DFT results

According to HSE06 on r²SCAN geometries, an O atom (bonded to 2 Ga and 1 Zn; 3.98 Å from the defect) at an O vacancy holding one H (charge +1; as H on metal; the missing O was bonded to 3 Ga; nearest metals Ga at 1.8 Å, Ga at 2.0 Å, Ga at 2.1 Å, Ga at 2.8 Å and Ga at 3.4 Å) in amorphous In-Ga-Zn oxide (In:Ga:Zn = 1:4:1) (remark: such values missed their lab check; a learned potential made the glass) has an electric quadrupole coupling constant C_Q of the O-17 nucleus of 6.47 MHz.
According to HSE06 on r²SCAN geometries, an O atom (bonded to 2 In, 1 Ga and 1 Zn; 2.73 Å from the defect) at an O vacancy holding one H (charge -1; as H on metal; the missing O was bonded to 1 In, 2 Ga and 1 Zn; nearest metals Zn at 1.6 Å, In at 2.0 Å, Ga at 2.3 Å, In at 3.2 Å and Ga at 3.4 Å) in InGaZnO$_4$ (amorphous, low density, 5.24 g/cm³) (remark: such values missed their lab check; a learned potential made the glass; it may ionize in a larger cell; metals trap two of the electrons, and in HSE06 such forms are almost never as stable as charge +1) has an electric quadrupole coupling constant C_Q of the O-17 nucleus of 2.89 MHz.
According to LAK on r²SCAN geometries, an O atom (bonded to 2 In and 1 Ga; 2.98 Å from the defect) at an O vacancy holding one H (charge +1; as H on metal; the missing O was bonded to 2 In and 2 Ga; nearest metals In at 2.2 Å, Ga at 2.4 Å, Ga at 2.4 Å, In at 2.8 Å and Ga at 3.4 Å) in non-crystalline In-Ga oxide of metal composition In:Ga = 1:1 (remark: such values missed their lab check; a learned potential made the glass) has an electric quadrupole coupling constant C_Q of the O-17 nucleus of -4.41 MHz.
According to HSE06 on r²SCAN geometries, an O atom (bonded to 2 In and 1 Ga; 3.55 Å from the defect) at an O vacancy (charge +2; the missing O was bonded to 1 In, 1 Ga and 2 Zn; nearest metals Zn at 2.3 Å, Zn at 2.3 Å, Ga at 2.9 Å, Ga at 3.2 Å and In at 3.7 Å) in amorphous In-Ga-Zn oxide (In:Ga:Zn = 4:2:3) (remark: such values missed their lab check; a learned potential made the glass; includes a lasting rearrangement of the glass) has an electric quadrupole coupling constant C_Q of the O-17 nucleus of 6.10 MHz.
According to LAK on r²SCAN geometries, an O atom (bonded to 2 In, 1 Ga and 1 Zn; 3.90 Å from the defect) at interstitial H (charge +1; as a hydroxyl; nearest metals Ga at 2.4 Å, Ga at 2.6 Å, In at 2.8 Å, Zn at 3.1 Å and In at 3.3 Å) in amorphous oxide with a metal composition of In:Ga:Zn = 1:1:2 (remark: such values missed their lab check; a learned potential made the glass) has an electric quadrupole coupling constant C_Q of the O-17 nucleus of -3.58 MHz.
According to HSE06 on r²SCAN geometries, an O atom (bonded to 2 Ga and 1 Zn; 3.39 Å from the defect) at an O vacancy (charge +2; the missing O was bonded to 3 Ga; nearest metals Ga at 2.5 Å, Ga at 2.7 Å, Ga at 3.3 Å, Zn at 3.3 Å and Zn at 3.4 Å) in amorphous oxide with a metal composition of In:Ga:Zn = 1:2:1 (remark: such values missed their lab check; a learned potential made the glass; includes a lasting rearrangement of the glass) has an electric quadrupole coupling constant C_Q of the O-17 nucleus of 4.86 MHz.
At the r2SCAN meta-GGA level, an O atom (bonded to 3 Ga; 3.74 Å from the defect) at an O vacancy holding two H (charge +2; as one H on metal and a hydroxyl; the missing O was bonded to 3 Ga; nearest metals Ga at 1.8 Å, Ga at 1.9 Å, Ga at 2.4 Å, Ga at 3.1 Å and Ga at 3.5 Å) in non-crystalline Ga$_2$O$_3$ (remark: such values missed their lab check; a learned potential made the glass) shows an electric quadrupole coupling constant C_Q of the O-17 nucleus of 5.85 MHz and a η$_Q$ of 0.60.
According to HSE06 on r²SCAN geometries, an O atom (bonded to 1 In, 1 Ga and 1 Zn at 1.84 to 2.10 Å) in amorphous oxide with a metal composition of In:Ga:Zn = 3:1:2 (defect-free, melt-quenched sample 4) (remark: such values missed their lab check; a learned potential made the glass) has an electric quadrupole coupling constant C_Q of the O-17 nucleus of 6.10 MHz.
At the HSE06 on r²SCAN geometries level, an O atom (bonded to 2 In and 1 Ga; 2.13 Å from the defect) at interstitial H (charge +1; as a hydroxyl; nearest metals In at 2.5 Å, In at 2.6 Å, Zn at 2.8 Å, In at 3.1 Å and Ga at 3.3 Å) in amorphous oxide with a metal composition of In:Ga:Zn = 10:1:1 (remark: such values missed their lab check; a learned potential made the glass) shows an electric quadrupole coupling constant C_Q of the O-17 nucleus of 3.41 MHz.
According to r2SCAN meta-GGA, an O atom (bonded to 3 In and 1 Zn; 2.78 Å from the defect) at an O vacancy holding one H (charge +1; as H on metal; the missing O was bonded to 3 In and 1 Zn; nearest metals In at 2.0 Å, In at 2.4 Å, In at 2.5 Å, Zn at 2.9 Å and In at 3.4 Å) in amorphous oxide with a metal composition of In:Ga:Zn = 5:1:3 (remark: such values missed their lab check; a learned potential made the glass; the structure isn't a minimum in HSE06) has an electric quadrupole coupling constant C_Q of the O-17 nucleus of 3.40 MHz and a η$_Q$ of 0.34.
At the r2SCAN meta-GGA level, an O atom (bonded to 3 In; 3.01 Å from the defect) at an O vacancy (charge 0; the missing O was bonded to 4 In; nearest metals In at 1.6 Å, In at 2.1 Å, In at 2.1 Å and In at 2.7 Å) in amorphous In2O3 (remark: such values missed their lab check; a learned potential made the glass; it may ionize in a larger cell) shows an electric quadrupole coupling constant C_Q of the O-17 nucleus of 3.83 MHz and a η$_Q$ of 0.58.
According to LAK on r²SCAN geometries, an O atom (bonded to 2 Ga and 1 Zn; 3.03 Å from the defect) at interstitial H (charge -1; as a hydroxyl; nearest metals Ga at 2.4 Å, Zn at 2.5 Å, Zn at 2.5 Å, Zn at 2.7 Å and Ga at 2.7 Å) in amorphous In-Ga-Zn oxide (In:Ga:Zn = 1:3:2) (remark: such values missed their lab check; a learned potential made the glass; metals trap two of the electrons, and in HSE06 such forms are almost never as stable as charge +1; includes a lasting rearrangement of the glass) has an electric quadrupole coupling constant C_Q of the O-17 nucleus of 4.74 MHz.
According to HSE06 on r²SCAN geometries, an O atom (bonded to 2 In and 1 Ga at 1.83 to 2.16 Å) (the higher in coupling of 2 such) in amorphous oxide with a metal composition of In:Ga:Zn = 2:1:1 (defect-free, melt-quenched sample 5) (remark: such values missed their lab check; a learned potential made the glass) has an electric quadrupole coupling constant C_Q of the O-17 nucleus of 5.65 MHz.
According to HSE06 on r²SCAN geometries, an O atom (bonded to 1 In and 2 Ga at 1.86 to 2.17 Å) in amorphous oxide with a metal composition of In:Ga:Zn = 2:2:1 (defect-free, melt-quenched sample 8) (remark: such values missed their lab check; a learned potential made the glass) has an electric quadrupole coupling constant C_Q of the O-17 nucleus of 5.86 MHz.
According to LAK on r²SCAN geometries, an O atom (bonded to 2 In and 1 Ga; to 3 In and 1 Ga without the defect; 2.60 Å from the defect) at interstitial H (charge +1; as a hydroxyl; nearest metals Ga at 2.3 Å, In at 2.6 Å, In at 2.8 Å, In at 3.0 Å and In at 3.0 Å) in amorphous In-Ga oxide (In:Ga = 3:1) (remark: such values missed their lab check; a learned potential made the glass) has an electric quadrupole coupling constant C_Q of the O-17 nucleus of 5.54 MHz.
According to r2SCAN meta-GGA, an O atom (bonded to 2 In and 1 Zn; 2.46 Å from the defect) at an O vacancy holding two H (charge +2; as one H on metal and a hydroxyl; the missing O was bonded to 1 In and 3 Zn; nearest metals Zn at 1.7 Å, Zn at 2.2 Å, Zn at 2.2 Å, In at 2.5 Å and Zn at 3.0 Å) in amorphous oxide with a metal composition of In:Ga:Zn = 2:1:3 (remark: such values missed their lab check; a learned potential made the glass) has an electric quadrupole coupling constant C_Q of the O-17 nucleus of 5.47 MHz and a η$_Q$ of 0.64.